DFT results

[HSE06 on r2SCAN geometries] melt-quenched amorphous InGaZnO4 (quench rate 270 K/ps), Ga atom (neighbours O at 1.84, 1.86, 2.09 and 2.16 Å; H at 1.66 Å; nearest metal In at 3.03 Å; 1.66 Å from the defect) at an O vacancy holding one H (charge +1; as H on metal; the missing O was bonded to 2 In and 1 Ga; nearest metals Ga at 1.9 Å, In at 2.3 Å, In at 2.6 Å, Zn at 2.8 Å and In at 3.1 Å) (remark: such values missed their lab check; a learned potential made the glass): quadrupole coupling C_Q of ⁷¹Ga = 21.9 MHz, field-gradient asymmetry η = 0.45